{"formula": "C25H23NO", "sg": "C2", "xc": "r2SCAN+D3(BJ)", "remark": "doubtful", "electron effective mass [m_e]": 1.84}
{"formula": "Mo2SSe2Te", "sg": "P3m1", "case": "(0001) biaxial strain, ε∥ = +3%, ε⊥ = 0", "xc": "HSE03", "computed energy band gap [eV]": 0.26}
{"formula": "NbS3", "sg": "Cmcm", "xc": "MACE-MPA-0 (machine-learned potential)", "remark": "doubtful: it includes the strain energy of another functional's geometry", "formation energy [eV per atom]": -0.73}
{"formula": "Sr3Ca3HfO8", "sg": "C2/m", "case": "under uniaxial strain of +1% in the [001] direction", "xc": "GGA-PBEsol", "remark": "doubtful", "hole effective mass (harmonic mean over directions) [m_e]": 1.144}
{"formula": "Pb2Sn3O8", "sg": "C2/m", "xc": "SevenNet-l3i5 (machine-learned potential)", "lowest optical phonon frequency at Γ (imaginary shown as negative) [cm^-1]": 71.74}
{"formula": "Hf3NiP", "sg": "Cmcm", "xc": "GGA-PBEsol", "cell volume per atom [Å3/atom]": 18.1}
{"formula": "BaSrMg5Ag5", "sg": "Pmmm", "xc": "GGA-PBEsol", "density of states within about 0.4 eV of the Fermi energy [states/eV per atom]": 0.513}
{"formula": "Zr2ZnAl", "sg": "P4/mmm", "xc": "LDA", "formation energy [eV per atom]": -0.39}
{"formula": "CsSnBr3", "sg": "P4/mbm", "xc": "revTPSS", "computed energy band gap [eV]": 0.78}
{"formula": "AuScSe2", "sg": "P3m1", "xc": "MGGAC", "hole effective mass (harmonic mean over directions) [m_e]": 0.567}
{"formula": "MgC2", "sg": "P42/mnm", "case": "+0.75% biaxial strain in the (110) plane", "xc": "r2SCAN50", "computed lowest direct band-gap energy E_dir [eV]": 6.633}
{"formula": "La2Ag2Cu", "sg": "C2/m", "xc": "PET-MAD-S 1.6 (machine-learned potential)", "cell volume per atom [Å3/atom]": 24.7}